{"formula": "LuNbO4", "sg": "C2/m", "case": "(001) surface plane, d_slab = 13.5 Å", "xc": "N12", "remark": "doubtful: it includes the strain energy of another functional's geometry", "surface energy [J/m2]": 1.00}
{"formula": "TiNbO4", "sg": "Cm", "case": "point defect V_O (q = 0) (site 8 of 9), relative to the pure elements, supercell of 36 atoms", "xc": "DFT-HSE06", "remark": "doubtful: it includes the strain energy of another functional's geometry", "energy of formation [eV]": 5.46}